Computed values

| Crystal | System | Theory | Remark | Intensity-weighted average harmonic wavenumber [cm⁻¹] |
|---|---|---|---|---|
| alpha-cristobalite SiO2 (101) surface carrying 4.9 × 10¹⁴ single silanols/cm² | band of the rock of CH3 bonded to Si (mixed with the antisymmetric Si-C stretch of CH3 bonded to Si; the 2nd highest in wavenumber of 3 such; 2 modes per cell) at the reacting site before the step O-SiMe3* + WF6 → O-WF5* + SiMe3F (earlier: SiMe3(NMe2) binds at O-H and loses NMe2 as HNMe2), supercell cross-section 1.6 nm² | PBEsol | such values missed their lab check in r2SCAN+rVV10 | 740 |